Simulation summary

Compound  Symmetry  System  Functional  Remark  Result
ZnF2 adsorbed on W(110)  -  -  r2SCAN+rVV10//rev-vdW-DF2  the same calculation in rev-vdW-DF2 missed its lab check on binding energies; an adsorbate has partly split; some starts fell apart, so it may be short-lived  harmonic free energy of adsorption at 10 Pa (200 °C) -1.85 eV; harmonic free energy of adsorption at 10 Pa (300 °C) -1.63 eV; harmonic free energy of adsorption at 10 Pa (400 °C) -1.42 eV
the reaction NH3* + I* → NH2* + HI* on Mo(321)  -  -  harmonic transition-state theory on r2SCAN+rVV10//rev-vdW-DF2  the same calculation in rev-vdW-DF2 missed its lab check on barriers  log10 of the forward rate constant in s⁻¹ (200 °C, per site at unit coverages) -3.0; log10 of the forward rate constant in s⁻¹ (300 °C, per site at unit coverages) -0.4; log10 of the forward rate constant in s⁻¹ (400 °C, per site at unit coverages) 1.5; log10 of the backward rate constant in s⁻¹ (300 °C, per site at unit coverages) 10.2
the gas-phase ion-pair formation e⁻ + GaH2Ph → GaH2⁺ + Ph⁻ + e⁻  -  -  B2GP-PLYP-D3(BJ)//ωB97X-D3(BJ)  not checked against measurements  thermochemical threshold energy at 0 K 9.70 eV
CHOH adsorbed on the N-terminated (101̄1) surface of ε-TaN  -  -  rev-vdW-DF2  some starts fell apart, so it may be short-lived  shortest bond from adsorbate C to surface Ta 2.24 Å; shortest bond from adsorbate O to surface Ta 2.15 Å; C-H bond length within the adsorbate 1.10 Å; C-O bond length within the adsorbate 1.54 Å; O-H bond length within the adsorbate 0.98 Å
self-trapped holes (a peroxide at charge +2) in amorphous Ga2O3  -  on atoms within a few Å of an O site at the top of the valence band, originally bonded to Ga at 1.84 Å, Ga at 1.92 Å, Ga at 2.11 Å, Fermi level at the conduction band minimum, against the perfect film  HSE06 (relaxed in HSE06)  a learned potential made the glass; not checked against measurements, and a related check on crystals missed; one site in one model  formation energy (charge +2) 4.74 eV
diamond cubic silicon  Fd3̄m  vanadium interstitial, spin magnetic moments of 3 and 4 μB in charge states +2 and +1, respectively  r2SCAN + one-dimensional multiphonon theory with HSE06 coupling  this level is far from its measurements; other routes probably dominate; such values missed their lab check badly, and real capture can be far faster  direct multiphonon capture cross-section at 300 K (hole capture at charge +1) 5.1e-23 cm²
wurtzite GaN with 25% Yb on the cation sublattice  -  σ = 0, single SQS configuration, Ga₃₆Yb₁₂N₄₈  r2SCAN+rVV10  not checked against measurements  lattice constant a 3.321 Å; lattice constant c 5.246 Å
OH-terminated amorphous TiO₂ (4.1 OH nm⁻²)  -  reaction EtOH → OEt* + H* (by O-H scission; EtOH = ethanol), 1.46 nm² supercell, gas pressure 10 Pa  transition-state theory on ωB97M-V//r2SCAN+rVV10  r2SCAN+rVV10 missed its lab check on sticking probabilities; one patch of a glass that a learned potential made; the saddle may be that of another motion; with estimated vibrations  log10 of the rate constant of the reaction from the adsorbed state in s⁻¹ (250 °C) 7.3
amorphous In-Zn mixed oxide with a molar In-to-Zn ratio of 1:2  -  O atom (neighbours In at 2.16 Å (which has 4 O), In at 2.25 Å (6 O), In at 2.37 Å (6 O), In at 2.44 Å (6 O); 2.66 Å from the defect) at an O vacancy (charge +1; the missing O was bonded to 2 In and 2 Zn; nearest metals In at 1.8 Å, Zn at 2.0 Å, In at 2.6 Å, Zn at 3.0 Å and Zn at 3.0 Å)  DFT-r2SCAN  a learned potential made the glass; this form is never the stable one in HSE06  net s spin on the atom (in its PAW sphere) 0.004 electrons; net p spin on the atom (in its PAW sphere) 0.090 electrons
pair of neutral Mn and Co atoms in vacuum  -  lowest state found, referenced to the free atoms  scalar-relativistic PBE0  not checked against measurements  interaction energy (0.25 Å apart) 7359.9 eV; interaction energy (0.3 Å apart) 4731.7 eV; interaction energy (0.35 Å apart) 3212.9 eV; interaction energy (0.4 Å apart) 2279.8 eV; interaction energy (0.45 Å apart) 1597.0 eV; interaction energy (0.5 Å apart) 1110.1 eV
Te(SiH₃)⁺ formation from gas-phase TeH(SiH₃) (e⁻ + TeH(SiH₃) → Te(SiH₃)⁺ + H + 2e⁻)  -  -  CCSD(T)//ωB97X-D3(BJ)  not checked against measurements  thermochemical threshold energy at 0 K 11.21 eV
N_O defect in a-In-Ga-Zn-O with a cation ratio of In:Ga:Zn = 2:1:1  -  oxygen position formerly bound to one gallium (1.87 Å) and two indium atoms (2.10, 2.25 Å)  DFT-r2SCAN  a learned potential made the glass; not checked against measurements, and a related check on crystals missed; one site in one model  reaction energy of filling the O vacancy (negative if favourable) (from ½N2, charge 0 when empty and -1 when filled, Fermi level at the conduction band minimum) 0.36 eV; reaction energy of filling the O vacancy (negative if favourable) (from ½N2, charge +2 when empty and -1 when filled, Fermi level at the conduction band minimum) 0.95 eV
Ir(111), with a quarter layer of O in fcc hollows (2×2)  -  surface O atom (bonded to 2 Ir, and to Ta of the adsorbate; 0.5 Å above the adsorbate-free surface's top heavy atom) beside reacted Ta(NMe2)5 (split into C10H28N5Ta (on Ir and O) and 2 × H (on Ir)), coverage 0.98 per nm²  PBEsol ΔSCF on r2SCAN+rVV10 geometries  its lab check passed, but had no case like this; other products may be lower  core-level O 1s binding energy (from the Fermi level, calibrated to one measured line) 529.94 eV
(201) nickel monoaluminide surface  Pm3̄m  Al-terminated (100) vicinal, no reconstruction, 2nd-lowest-energy step termination at mid-range μ in PBEsol, lowest CN = 6 (Al), Al step excess of +0.5 atoms per period over bulk and terrace contributions  RPBE on rescaled PBEsol geometries  not checked against measurements  surface energy (chemical potentials midway between the pure elements' limits) 2.22 J/m²
interstitially incorporated Ta in amorphous Ta₇₅Si₂₅  -  largest-void insertion with ionic relaxation, mean of the per-site values  DFT-r2SCAN  this method missed its lab check; a learned potential made the glass; some hops don't start from their lowest state; other atoms move most in some hops; single hops understate the barrier to diffusion  barrier of the easiest single hop 1.82 eV; solution energy at the easiest hop's saddle (against bulk Ta) 3.33 eV
Ru(0001) with its terrace covered by 4.0 F per nm²  -  etch step *RuF5 + *F → RuF6(g) (the Ru is an adatom, and takes F from the terrace), 1.01 nm² supercell  RPBE//r2SCAN+rVV10  not checked against measurements  reaction energy (to the adsorbed product in its lowest form found) 0.59 eV